crystal	space group	case	method	remark	CBM effective mass [m₀]	measured
BaLaO6SrTa	Cm	uniaxial strain ∥ [001]: +3%	HSE06	-	0.79	-
TlAuCdS2	P2/c	-	LDA	-	0.34	-
fcc Kr	-	-	LDA	-	0.40	electron mass = 0.5 m_e (solid, from Wannier series of methyl iodide impurity, impurity absorption spectra)
Al5As5GaSb	Pmm2	sheared by +1.5% between the [100] and [010] axes	r2SCAN+rVV10	doubtful	0.30	-
BiAs3Se6	P21/m	-	r²SCAN	-	0.24	-
Cs2IN3	P4/mbm	at the lattice parameters of Cs2N3Br	PBEsol+D3(BJ)	-	0.65	-
Ag2Cl6InLi	R3	-	r2SCAN-L	-	0.45	-
Cl5Sb	P21/c	pressurized to 2 GPa	HISS	doubtful	2.37	-